Within DFT (r2SCAN), Mg3CdSe4 (space group R-3m) is found to have a ΔE_f of -1.25 eV atom⁻¹.

CsHTe3 (space group P21) was studied in DFT (PBEsol), where its lowest optical phonon frequency at Γ (imaginary shown as negative) equals 20.51 cm⁻¹.

Within HSE06+D3(BJ), 3R-Ta2CS2 (space group R-3m) is found to have a ΔE_f of -1.15 eV atom⁻¹.

Within OFR2, TiCr2 (space group Fd-3m) (+3% biaxial strain in the (001) plane, other dimensions held) is found to have a density of states N(E) averaged over approximately E_F ± 0.2 eV of 0.552 states/eV per atom, a strain energy of 31.59 meV atom⁻¹ and an average in-plane stress (tensile positive) of 12.52 GPa.

Within PBEsol on HSE06 bands + SOC, GaAl3N4 (space group P-4m2) is found to have a hole mobility in the ab plane at 300 K of 38.93 cm²/(V s), an out-of-plane (c-axis) hole mobility at 300 K of 24.25 cm²/(V s), an average μ_h in the strain plane at 300 K of 38.93 cm²/(V s) and an out-of-plane hole mobility at 300 K (normal to the strain plane) of 24.25 cm²/(V s).

Within optB88-vdW, CrHfWN3 (space group P3m1) is found to have a density of states N(E) averaged over approximately E_F ± 0.2 eV of 0.482 states/eV per atom.

TlGa3O4Cl4 (space group Fmm2) was studied in SCAN+rVV10, where its hole conductivity effective mass (directional harmonic mean) equals 1.858 m₀.

Au2AgGa (space group R-3m) was studied in DFT (PBEsol), where its incompressibility equals 130 GPa.

MgCdO2 (space group R3m) was studied in DFT (PBEsol), where its ΔE_f equals -1.79 eV atom⁻¹.

Within rev-vdW-DF2, Mo4C3 (space group I4/mmm) (remark: doubtful: it includes the strain energy of another functional's geometry) is found to have a ΔE_f of -0.07 eV atom⁻¹.

Within BLYP, SrPtAl (space group P-62m) is found to have a calculated E_g of 0.00 eV.

Within hybrid DFT (HSE06), Zn5S3TeSe (space group P1) (remark: doubtful: it includes the strain energy of another functional's geometry) is found to have an alloy formation enthalpy from the C2 parent compounds Zn5S3Se2 and Zn5S3Te2 of 3.816 meV atom⁻¹.